{"compound": "C2H4LiNaO5", "space_group": "P-1, triclinic", "method": "r2SCAN+rVV10", "nearest neighbours (H–O) [Å]": 0.97, "nearest neighbours (H–C) [Å]": 1.10, "nearest neighbours (C–O) [Å]": 1.24, "nearest neighbours (Li–O) [Å]": 1.89, "nearest neighbours (Na–O) [Å]": 2.32}
{"compound": "La3Cu4Si4", "space_group": "Immm, orthorhombic", "method": "r2SCAN", "nearest neighbours (Si–Si) [Å]": 2.38, "nearest neighbours (Cu–Cu) [Å]": 2.45, "nearest neighbours (Cu–Si) [Å]": 2.50, "nearest neighbours (La–Si) [Å]": 3.06}